Calculated properties

Crystal; Symmetry; Theory; Remark; Formation energy [eV per atom]; lab value
TaVGe2; R-3m; PET-OMat-S (machine-learned potential); not the ground state; 0.1; -
Ag2CuIn; No. 156; DFT (PBE); -; 0.1; -
AlIn5N6; No. 146; DFT-LDA; doubtful: it includes the strain energy of another functional's geometry; -0.4; -
WS2; Fd-3m; SevenNet-0 (machine-learned potential); -; -0.7; WS2 (P63/mmc): formation enthalpy = -62 kcal/mol (298 K)
FeNiRu2Si8; No. 160; DFT (PBE); -; -0.3; -
O6Pb2TiZr; No. 123; DFT (PBEsol); -; -2.4; -
Nb4VCr2N7; C2/m; vdW-DF-cx; doubtful: it includes the strain energy of another functional's geometry; -1.0; -
BH2O3RbZn2; No. 155; PBEsol+D3; doubtful: it includes the strain energy of another functional's geometry; -1.4; -